First-principles data

[hybrid DFT (HSE06)] O substituted for the threefold-coordinated As of a dangling bond backed by three Ga, near the HfO₂/GaAs(110) interface, 1.1 Å into the GaAs from interface 2, the lower (110) face of GaAs against HfO2 (remark: one site in one model; a metastable level; the defect moves or rebonds away from this site; includes a wider rearrangement of the stack; the carrier is trapped on other atoms nearby; this method missed its lab check): trap energy ET − EV for the -1/-2 transition, with respect to the GaAs valence band = 0.30 eV